{"compound": "alpha-Al2O3", "space_group": "R-3c", "system": "C on O's site next to a vacancy of O, charge -1, spin 1/2, about C1 symmetry", "method": "HSE", "net spin on all the Al atoms [electrons]": 0.58, "net spin on all the C atoms [electrons]": 0.19, "net spin on all the O atoms [electrons]": 0.23}